Relaxed structures from a DFT study of randomly placed F atoms on Ni sites in NiAl (Pm-3m); 6.1 per 100 lattice sites, or 12% of the Ni sites

They can include metastable forms, forms that only their symmetry keeps from distorting, and reference structures, such as a clean host or a free molecule. Many lattices were held, and may come from another functional. Learned potentials proposed many of the starting structures, and made any amorphous part.

A periodic cell (106 Al, 13 F and 93 Ni atoms), relaxed in PBEsol with the lattice free:
212
Lattice="0.0116 -11.4981 5.7401 2.8737 -5.7829 -11.5417 14.3753 2.8731 2.8964" pbc="T T T"
Al 4.326 -7.182 -10.095
Ni 2.968 -11.294 -8.745
Ni 5.695 -8.653 -8.732
Ni 2.823 -5.875 -8.729
Ni 11.546 -5.779 -8.674
Ni 5.767 -5.672 -8.705
Ni 8.666 -5.85 -8.604
Ni 2.928 -8.572 -8.461
Al 4.227 -4.378 -7.284
Al 15.772 -4.281 -7.303
Al 4.317 -12.995 -7.228
Al 4.341 -10.06 -7.191
Al 7.177 -9.988 -7.211
Al 7.16 -7.183 -7.186
Al 10.081 -7.221 -7.195
Al 12.95 -7.228 -7.21
Al 4.376 -7.125 -7.184
Al 7.227 -4.438 -7.176
Al 10.101 -4.385 -7.203
Al 12.931 -4.314 -7.238
Ni 8.628 -11.54 -6.017
Ni 2.908 -11.618 -5.882
Ni 14.42 -5.747 -5.872
Ni 11.426 -11.491 -5.763
Ni 14.403 -8.674 -5.774
Ni 2.9 -8.606 -5.79
Ni 5.742 -8.631 -5.753
Ni 11.512 -8.631 -5.808
Ni 11.524 -5.804 -5.781
Ni 2.818 -5.735 -5.757
Ni 2.772 -2.88 -5.779
Ni 8.73 -2.879 -5.844
Ni 11.527 -2.913 -5.757
Ni 14.345 -2.907 -5.757
Ni 2.687 -14.436 -5.747
Ni 5.834 -11.419 -5.72
Ni 8.633 -8.652 -5.736
Ni 8.686 -5.716 -5.686
F 5.761 -4.454 -5.658
F 5.472 -14.325 -5.144
Al 7.263 -15.919 -4.399
Al 4.322 -15.826 -4.402
Al 12.885 -13.015 -4.354
Al 4.289 -12.943 -4.388
Al 10.092 -12.948 -4.353
Al 4.322 -10.113 -4.376
Al 12.928 -10.054 -4.364
Al 15.805 -10.072 -4.367
Al 4.357 -7.167 -4.365
Al 7.131 -7.176 -4.376
Al 15.823 -7.195 -4.353
Al 15.826 -1.476 -4.368
Al 10.163 -1.43 -4.368
Al 12.971 -1.442 -4.359
Al 7.248 -12.937 -4.334
Al 7.2 -10.052 -4.324
Al 10.071 -10.073 -4.345
Al 10.098 -7.215 -4.326
Al 12.953 -7.198 -4.342
Al 1.457 -4.355 -4.291
Al 12.966 -4.368 -4.324
Al 4.286 -4.318 -4.316
Al 7.219 -4.254 -4.277
Al 10.146 -4.317 -4.347
Al 15.794 -4.338 -4.318
F 14.298 -14.015 -3.433
F 8.662 -11.973 -3.379
Ni 2.906 -8.708 -3.118
Ni 2.971 -14.38 -2.956
Ni 8.597 -14.602 -2.883
Ni 11.374 -14.387 -2.915
Ni 5.677 -11.633 -2.944
Ni 2.866 -11.456 -2.869
Ni 11.644 -11.544 -2.903
Ni 14.379 -11.364 -2.892
Ni 5.75 -8.679 -2.881
Ni 11.479 -8.671 -2.89
Ni 8.622 -8.649 -2.917
Ni 14.363 -8.616 -2.899
Ni 8.556 -6.002 -2.911
Ni 2.926 -5.83 -2.929
Ni 14.381 -5.792 -2.865
Ni 11.494 -5.735 -2.872
F 9.005 -3.63 -2.923
Ni 14.404 -2.914 -2.888
Ni 11.672 -2.832 -2.873
Ni 14.422 -0.208 -2.869
Ni 5.887 -14.481 -2.846
Ni 5.801 -5.687 -2.815
Ni 2.896 -2.964 -2.804
Ni 5.688 -2.888 -2.811
F 8.552 -1.319 -2.794
Al 12.964 -12.961 -1.451
Al 7.249 -12.948 -1.486
Al 10.109 -12.941 -1.478
Al 7.212 -10.153 -1.487
Al 4.342 -10.114 -1.476
Al 10.04 -10.111 -1.483
Al 12.934 -10.04 -1.456
Al 1.419 -7.235 -1.513
Al 4.386 -7.215 -1.5
Al 12.916 -7.207 -1.458
Al 15.844 -7.232 -1.518
Al 4.274 -1.415 -1.452
Al 4.308 -12.981 -1.449
Al 15.803 -12.952 -1.403
Al 1.419 -10.147 -1.396
Al 15.837 -10.054 -1.444
Al 7.219 -7.239 -1.433
Al 10.054 -7.228 -1.438
Al 1.48 -4.395 -1.403
Al 4.284 -4.406 -1.37
Al 12.977 -4.351 -1.421
Al 15.807 -4.351 -1.436
Al 7.149 -4.319 -1.363
Al 10.075 -4.311 -1.433
Al 1.447 -1.474 -1.429
Al 7.174 -1.459 -1.396
Al 12.973 -1.456 -1.386
Al 10.141 -1.407 -1.396
F 2.904 -8.056 -0.668
F 5.828 -13.602 -0.361
Ni 11.511 -11.481 -0.079
Ni 5.836 -8.635 -0.097
Ni 14.414 -8.638 -0.107
Ni 5.735 0.047 -0.114
Ni 2.957 -11.571 -0.002
Ni 8.617 -11.607 -0.022
Ni 14.377 -11.46 -0.011
Ni 8.607 -8.73 0.026
Ni 11.481 -8.659 0.029
Ni 14.435 -5.859 0.029
Ni 11.472 -5.778 -0.033
Ni 8.625 -5.687 -0.049
Ni 2.949 -2.854 0.006
Ni 5.72 -2.873 -0.025
Ni 11.482 -2.913 -0.04
Ni 14.389 -2.865 0.043
Ni 2.848 -0.08 0.001
Ni 14.425 0.014 -0.037
Ni 5.811 -5.861 0.05
Ni 8.627 -2.863 0.082
Ni 8.64 -0.069 0.058
Ni 11.549 0.038 0.101
Ni 5.708 -11.225 0.157
F 2.852 -6.314 0.718
Al 1.42 -4.247 1.324
Al 7.192 -13.008 1.438
Al 10.061 -10.169 1.438
Al 12.962 -10.06 1.412
Al 15.845 -10.091 1.401
Al 1.397 -10.014 1.372
Al 4.254 -9.934 1.439
Al 7.248 -7.222 1.417
Al 10.047 -7.186 1.398
Al 12.916 -7.217 1.397
Al 12.892 -4.351 1.388
Al 4.314 -4.262 1.44
Al 10.084 -1.467 1.442
Al 12.967 -1.465 1.432
Al 4.337 -1.409 1.443
Al 7.193 1.375 1.445
Al 10.049 1.439 1.427
Al 4.25 -12.956 1.489
Al 1.478 -12.927 1.456
Al 7.267 -10.129 1.529
Al 1.374 -7.244 1.479
Al 4.362 -7.221 1.505
Al 7.19 -4.31 1.462
Al 10.082 -4.346 1.468
Al 7.176 -1.438 1.452
Al 12.987 1.379 1.51
Ni 5.695 -11.563 2.834
F 14.053 -9.142 2.849
Ni 11.361 -8.656 2.818
F 6.116 -8.029 2.807
Ni 14.302 -5.751 2.781
Ni 11.624 -11.535 2.861
Ni 2.831 -11.37 2.869
Ni 8.762 -8.672 2.872
Ni 2.855 -8.588 2.89
Ni 8.613 -5.814 2.875
Ni 11.557 -5.824 2.912
Ni 5.646 -5.533 2.859
Ni 14.315 -3.057 2.869
Ni 8.673 -2.886 2.869
Ni 5.743 -2.791 2.897
Ni 11.539 -2.823 2.868
Ni 11.409 -0.009 2.865
Ni 2.933 -5.755 3.132
F 14.271 -0.183 3.426
Al 10.074 -10.166 4.275
Al 7.241 -10.121 4.264
Al 13.002 -10.088 4.279
Al 1.398 -9.963 4.273
Al 4.319 -9.993 4.299
Al 7.189 -7.233 4.296
Al 10.034 -7.198 4.305
Al 13.005 -7.233 4.291
Al 7.2 -4.277 4.286
Al 10.067 -4.326 4.309
Al 12.889 -4.328 4.307
Al 12.957 -1.412 4.291
Al 4.275 -7.269 4.395
Ni 11.543 -8.668 5.504
Ni 0.088 -11.403 5.706
Ni 8.636 -8.694 5.715
F 13.833 -5.264 5.73
Ni 11.292 -5.838 5.798
Ni 14.358 -8.686 5.875
Ni 5.831 -8.617 5.861
Al 12.867 -7.231 7.212

A periodic cell (106 Al, 13 F and 93 Ni atoms), relaxed in PBEsol with the lattice free:
212
Lattice="-2.8695 5.7862 -11.5031 2.8772 -11.5629 -5.7487 -14.3787 -2.893 0.008" pbc="T T T"
Al -7.183 -7.281 -15.765
Al -12.905 -7.243 -15.84
Al -10.056 -7.245 -15.787
Al -4.271 -7.25 -15.82
Al -7.205 -4.373 -15.764
Al -4.211 -4.392 -15.816
Al -1.369 -4.349 -15.805
F -5.679 -3.571 -14.988
F -0.495 -5.79 -14.811
F -11.611 -3.35 -14.826
Ni -11.504 -8.714 -14.423
Ni -14.342 -5.684 -14.37
Ni -8.673 -5.589 -14.35
Ni -14.519 -2.905 -14.389
Ni -8.589 -2.907 -14.388
Ni -2.748 -2.941 -14.391
F -8.168 -8.205 -14.339
Ni -11.505 -6.024 -14.299
Ni -5.761 -6.036 -14.293
Ni -3.062 -5.793 -14.288
Al -12.977 -10.099 -12.991
Al -10.002 -10.043 -12.969
Al -10.122 -1.496 -13.029
Al -7.108 -1.503 -13.014
Al -4.296 -1.493 -12.984
Al -12.951 -1.419 -13.037
Al -12.973 -7.339 -12.918
Al -10.103 -7.334 -12.865
Al -7.207 -7.283 -12.895
Al -4.279 -7.29 -12.868
Al -1.433 -7.267 -12.904
Al -10.07 -4.363 -12.899
Al -7.204 -4.359 -12.885
Al -12.95 -4.344 -12.941
Al -4.303 -4.326 -12.9
Al -1.426 -4.341 -12.919
Al -15.834 -1.441 -12.92
Al -1.427 -1.435 -12.916
Al -10 1.252 -12.866
Al -7.122 1.435 -12.913
Al -4.316 1.45 -12.906
Ni -14.285 -2.796 -11.567
Ni -8.668 -2.787 -11.578
Ni -11.43 2.928 -11.596
Ni -5.748 -8.682 -11.501
Ni 0.084 -8.633 -11.527
Ni -8.653 -5.89 -11.532
Ni -14.374 -5.834 -11.512
Ni -11.547 -5.779 -11.514
Ni -5.717 -5.758 -11.518
Ni -2.806 -5.813 -11.508
Ni -0.077 -5.793 -11.459
Ni -11.511 -3.078 -11.506
Ni -5.728 -2.916 -11.489
Ni -2.856 -2.868 -11.507
Ni -5.763 -0.074 -11.55
Ni -2.892 -0.015 -11.511
Ni -14.37 2.781 -11.502
Ni -8.616 2.828 -11.485
Ni -5.717 2.92 -11.502
Ni -2.849 2.929 -11.507
Ni -8.546 -8.691 -11.363
Ni -2.87 -8.723 -11.407
Ni -14.433 0.019 -11.424
Ni -8.504 -0.031 -11.337
F -11.503 -9.256 -11.042
F -11.508 -0.541 -11.024
Al -12.949 -10.12 -10.05
Al -7.1 -10.09 -10.111
Al -12.944 -7.213 -10.067
Al -10.121 -7.177 -10.079
Al -4.294 -7.2 -10.066
Al -7.222 -4.351 -10.118
Al -4.25 -4.362 -10.086
Al -12.971 -4.332 -10.075
Al -10.039 -4.332 -10.084
Al -15.801 -1.458 -10.076
Al -7.156 -1.484 -10.06
Al -12.937 -1.416 -10.073
Al -10.04 -1.446 -10.074
Al -4.292 -1.44 -10.088
Al -1.403 -1.42 -10.108
Al -15.826 1.435 -10.05
Al -10.06 1.434 -10.053
Al -7.089 1.422 -10.058
Al -4.313 1.419 -10.094
Al -12.831 1.483 -10.052
Al -4.288 4.34 -10.072
Al -4.304 -10.158 -10.006
Al -10.06 -10.107 -10.038
Al -1.414 -7.251 -10.046
Al -7.147 -7.208 -10.033
Al -1.446 -4.322 -10.047
Ni -5.713 -2.946 -8.794
Ni -8.769 -8.468 -8.669
Ni -8.642 -5.753 -8.666
Ni 0.071 -5.77 -8.688
Ni -11.502 -2.859 -8.699
Ni -0.006 -2.865 -8.653
Ni -2.851 0.025 -8.66
Ni -2.889 2.789 -8.658
Ni -11.527 -11.502 -8.629
F -7.831 -10.822 -8.583
Ni 0.006 -8.686 -8.569
Ni -5.663 -8.599 -8.581
Ni -2.863 -8.621 -8.61
Ni -11.536 -5.778 -8.636
Ni -2.83 -5.816 -8.602
Ni -5.736 -5.741 -8.626
Ni -14.372 -2.873 -8.649
Ni -8.573 -2.934 -8.599
Ni -2.866 -2.829 -8.646
Ni -8.642 0.036 -8.628
Ni -5.699 -0.039 -8.589
Ni -14.316 0.07 -8.626
Ni -8.409 2.819 -8.638
Ni -5.672 2.935 -8.634
F -4.269 -11.437 -8.462
Ni -11.464 0.012 -8.461
Ni -11.485 -8.622 -8.432
Al -4.304 -4.263 -7.254
Al -7.172 -1.446 -7.282
Al -9.996 -12.922 -7.217
Al 1.467 -10.105 -7.199
Al -12.975 -7.207 -7.172
Al -7.181 -7.194 -7.227
Al -4.286 -7.19 -7.195
Al -1.387 -7.21 -7.21
Al -10.086 -7.133 -7.164
Al -7.19 -4.369 -7.208
Al -12.961 -4.312 -7.228
Al -10.087 -4.34 -7.219
Al -1.397 -4.286 -7.238
Al -12.903 -1.48 -7.197
Al -10.056 -1.478 -7.206
Al -4.281 -1.43 -7.199
Al -1.412 -1.402 -7.207
Al -10.005 1.428 -7.164
Al -7.131 1.437 -7.185
Al -1.427 1.424 -7.213
Al -4.282 1.458 -7.178
Al -12.922 -10.101 -7.145
Al -10.086 -10.101 -7.131
Al -7.126 -10.058 -7.053
Al -1.487 -10.114 -7.146
Al -4.233 -10.039 -7.059
F -6.225 -2.625 -6.033
Ni -8.627 -8.589 -5.949
Ni -2.887 -5.53 -5.867
Ni -5.677 -5.812 -5.816
Ni -0.045 -5.797 -5.79
Ni -11.563 -5.742 -5.834
Ni -8.789 -2.952 -5.751
Ni -2.815 -2.819 -5.785
Ni -14.358 -0.188 -5.824
Ni -8.532 -0.073 -5.805
Ni -11.518 0.074 -5.794
Ni -11.494 -11.63 -5.73
Ni -2.878 -11.607 -5.65
Ni -8.612 -11.493 -5.654
Ni 0.06 -11.547 -5.749
Ni 0.066 -8.695 -5.727
Ni -11.474 -8.594 -5.674
Ni -5.809 -8.625 -5.653
Ni -8.605 -5.783 -5.699
Ni -11.537 -2.976 -5.708
Ni -14.35 -2.894 -5.718
Ni -0.004 -2.839 -5.728
Ni -2.904 -0.009 -5.737
Ni -5.718 0.127 -5.75
Ni -5.737 -11.612 -5.628
F -2.884 -7.9 -5.145
Al -7.039 -1.615 -4.491
Al -4.319 -4.256 -4.401
Al -1.45 -4.318 -4.354
Al -10.109 -1.473 -4.446
Al -10.086 -10.096 -4.302
Al -12.996 -7.226 -4.321
Al -10.134 -7.155 -4.277
Al -7.197 -7.216 -4.279
Al -1.346 -7.201 -4.304
Al 1.444 -7.221 -4.343
Al -7.08 -4.461 -4.335
Al -12.976 -4.351 -4.32
Al -10.043 -4.334 -4.292
Al -12.905 -1.381 -4.289
Al -4.321 -1.352 -4.263
Al -1.455 -1.412 -4.301
Al -4.287 1.454 -4.259
Al -1.426 1.453 -4.318
Al -7.251 -10.078 -4.245
Al -4.368 -7.097 -4.215
Ni -8.652 -5.792 -2.901
Ni -2.728 -5.742 -2.892
F -11.916 -5.187 -2.888
Ni -8.351 -3.183 -2.85
Ni -14.338 -2.883 -2.879
Ni -2.953 -2.911 -2.889
Ni -0.183 -2.93 -2.882
Ni -11.527 -2.759 -2.858
F -9.265 -0.947 -2.903
Ni 0.007 -5.755 -2.85
Ni -5.718 -2.749 -2.847
Ni -2.823 0.036 -2.838
F -5.588 -5.233 -2.466
Al -1.448 -1.444 -1.451
Al -12.945 -4.38 -1.446
Al -9.986 -4.391 -1.396
Al -7.117 -1.438 -1.41
Al -4.306 -1.399 -1.418
Al -10.085 -1.478 -1.317
Ni -14.307 -2.881 -0.184

A periodic cell (106 Al, 13 F and 93 Ni atoms), relaxed in PBEsol with the lattice free:
212
Lattice="0.0138 -5.7406 11.548 -8.6202 8.6292 5.7729 -11.4833 -8.61 -2.9003" pbc="T T T"
Al -12.976 -7.279 -1.37
Al -10.043 -7.214 -1.404
Ni -11.432 -8.703 -0.029
Ni -11.562 -5.781 -0.018
Ni -8.609 -5.787 -0.015
Ni -5.779 -2.913 0.007
Ni -14.317 -5.706 0.082
Ni -8.597 -2.865 0.072
Ni -0.099 -0.002 0.082
Al -4.262 -1.467 1.205
Al -12.938 -7.249 1.427
Al -10.075 -7.162 1.447
Al -4.285 -4.357 1.411
Al -15.759 -4.299 1.429
Al -12.894 -4.266 1.439
Al -10.059 -4.327 1.42
Al -1.41 -1.517 1.423
Al -12.897 -1.437 1.396
Al -10.073 -1.411 1.422
Al -7.166 -1.409 1.417
Al -7.163 -4.286 1.491
Ni -5.758 -5.826 2.824
Ni -17.23 -3.05 2.822
Ni -8.658 -2.83 2.849
F -3.306 -1.235 2.806
Ni -11.481 -8.627 2.863
Ni -8.648 -8.635 2.878
Ni -14.298 -5.733 2.865
Ni -11.505 -5.742 2.859
Ni -8.593 -5.72 2.91
Ni -11.466 -2.853 2.868
Ni -14.372 -2.794 2.862
Ni -14.223 0 2.853
Ni -8.622 -0.013 2.852
Ni -11.469 0.054 2.876
F -4.705 0.584 2.851
Ni -8.552 2.812 2.872
Ni -5.78 3.005 2.909
F -4.075 -3.372 2.951
F -5.665 -1.572 3.114
F -17.172 -0.513 3.321
Al -7.179 -7.204 4.246
Al -10.022 -10.055 4.325
Al -12.9 -7.193 4.335
Al -10.09 -7.186 4.279
Al -15.774 -4.31 4.295
Al -12.917 -4.273 4.299
Al -10.073 -4.284 4.293
Al -7.126 -4.27 4.258
Al -18.638 -1.426 4.298
Al -15.773 -1.425 4.307
Al -12.896 -1.427 4.322
Al -10.048 -1.426 4.323
Al -7.169 -1.409 4.333
Al -10.007 1.416 4.349
Al -7.161 1.403 4.337
Al -15.734 1.506 4.265
Al -12.909 1.457 4.337
Al -7.205 4.28 4.332
Al -12.864 -10.041 4.352
Al -4.426 -4.412 4.437
Al -1.367 -1.482 4.397
Al -4.27 1.461 4.417
Al -12.904 4.277 4.366
Al -9.974 4.268 4.364
Al -4.272 -1.426 4.461
Ni -8.557 -8.545 5.657
Ni -8.811 -5.758 5.697
Ni -14.316 -5.721 5.727
Ni -11.521 -5.73 5.749
Ni -8.529 -2.908 5.7
Ni -17.23 -2.849 5.704
Ni -14.423 0.023 5.697
Ni -11.455 5.722 5.711
Ni -8.522 5.795 5.736
Ni -11.422 -11.356 5.811
Ni -14.333 -8.627 5.807
Ni -11.421 -8.6 5.839
Ni -14.357 -2.879 5.756
Ni -11.478 -2.869 5.775
Ni -2.871 -2.848 5.84
Ni -11.47 -0.003 5.778
Ni -8.575 -0.013 5.781
Ni -2.852 -0.045 5.834
Ni -8.599 2.84 5.823
Ni -5.751 2.814 5.753
Ni -11.459 2.87 5.774
Ni -5.701 -2.762 5.865
Ni -17.255 0.012 5.95
Ni -5.713 0.013 5.867
Ni -14.366 2.893 5.859
F -6.296 -5.613 6.011
Al -7.072 -7.096 7.097
Al -12.941 -10.094 7.201
Al -10.006 -10.04 7.223
Al -4.377 -7.343 7.167
Al -15.787 -7.123 7.179
Al -12.908 -7.148 7.216
Al -10.049 -7.141 7.186
Al -1.389 -4.352 7.205
Al -15.786 -4.3 7.188
Al -12.916 -4.306 7.197
Al -10.023 -4.3 7.194
Al -7.141 -4.259 7.182
Al -4.298 -4.334 7.226
Al -18.658 -1.478 7.235
Al -9.999 -1.462 7.158
Al -15.779 -1.443 7.206
Al -12.949 -1.427 7.151
Al -7.17 -1.423 7.249
Al -15.807 1.429 7.209
Al -12.916 1.404 7.197
Al -10.025 1.41 7.211
Al -4.271 1.452 7.25
Al -10.054 4.318 7.223
Al -7.183 4.299 7.216
Al -4.274 -1.422 7.3
Al -7.185 1.439 7.257
Ni -3.096 -5.93 8.543
Ni -11.481 -2.843 8.549
Ni -11.248 -11.589 8.599
F -13.835 -11.126 8.637
F -7.06 -8.851 8.61
Ni -14.415 -8.456 8.637
F -9.264 -8.09 8.634
Ni -8.46 -5.589 8.617
Ni -17.208 -2.897 8.621
Ni -5.688 -2.929 8.638
Ni -2.798 -2.927 8.572
Ni -11.463 -0.067 8.559
Ni -5.728 0.027 8.641
Ni -8.622 -11.513 8.677
Ni -11.718 -8.708 8.668
Ni -17.228 -5.734 8.679
Ni -14.346 -5.711 8.656
Ni -11.443 -5.729 8.657
Ni -20.064 -2.923 8.723
Ni -14.336 -2.886 8.65
Ni -8.59 -2.881 8.656
Ni -14.334 0.007 8.666
Ni -8.623 -0.046 8.703
Ni -11.466 2.683 8.72
Ni -8.64 2.91 8.669
Ni -5.726 2.904 8.651
Ni -8.63 5.753 8.67
Ni -5.767 -5.753 8.776
Al -4.352 -7.319 10
Al -15.834 -1.461 10.039
Al -12.917 -1.451 10.04
Al -12.939 -10.119 10.091
Al -10.058 -10.097 10.122
Al -7.213 -10.059 10.147
Al -15.772 -7.151 10.116
Al -10.038 -7.158 10.112
Al -12.923 -7.144 10.094
Al -18.633 -4.32 10.091
Al -15.779 -4.298 10.083
Al -12.88 -4.274 10.095
Al -10.042 -4.287 10.085
Al -7.14 -4.285 10.13
Al -4.233 -4.325 10.06
Al -1.393 -4.346 10.079
Al -10.004 -1.509 10.058
Al -7.094 -1.461 10.069
Al -4.295 -1.461 10.104
Al -12.958 1.415 10.138
Al -10.02 1.383 10.079
Al -7.151 1.441 10.085
Al -7.168 4.306 10.091
Al -10.077 4.351 10.068
Al -7.14 -7.145 10.16
Ni -2.806 -5.827 11.411
F -11.483 -1.693 11.412
Ni -8.632 2.847 11.445
Ni -14.307 -8.664 11.478
Ni -11.424 -8.593 11.471
Ni -17.169 -5.747 11.514
Ni -11.5 -5.728 11.517
Ni -8.631 -5.735 11.5
Ni -5.627 -5.734 11.496
Ni -14.41 -2.828 11.485
Ni -8.516 -2.849 11.543
Ni -14.402 -0.112 11.476
Ni -8.394 -0.105 11.522
Ni -5.656 0.004 11.516
F -10.903 0.533 11.543
Ni -11.466 3.051 11.539
Ni -14.347 -5.656 11.581
Ni -17.251 -2.947 11.57
Ni -5.736 -2.903 11.574
Al -15.736 -7.169 12.949
Al -10.033 -4.293 12.925
Al -4.15 -4.221 12.877
Al -15.877 -1.439 12.904
Al -18.567 -4.42 13.031
Al -7.126 -4.352 12.986
Al -12.864 -4.221 12.958
Al -12.905 -1.484 12.985
Al -9.95 -1.517 13.018
Al -7.101 -1.43 12.995
Al -4.314 -1.405 13.023
Al -10.021 1.413 12.979
Al -7.172 1.437 12.971
Al -15.733 -4.273 13.074
Ni -8.612 -0.048 14.378
F -9.122 3.275 14.415
Ni -11.338 -2.879 14.46
F -14.066 -1.827 14.491
Ni -11.395 -0.097 14.478
Ni -5.767 0.056 14.514
Al -10.026 1.381 15.837
Al -7.21 1.49 15.825
